hexagonal gallium mononitride, Li-on-Ga substitution, charge +1, spin 3/2, about Cs symmetry, nucleus: Ga with 4 N at 1.93 to 1.95 Å, 1.95 Å from the atom with the most spin, mean of 2 alike by PBEsol on HSE06 geometries (remark: a lower, rearranged state exists; the ground state is unsure; the isotropic part lacks core polarization) => A$_{iso}$(⁶⁹Ga) -25.6 MHz, ⁶⁹Ga anisotropic hyperfine parameter b (A∥ = a + 2b) 0.83 MHz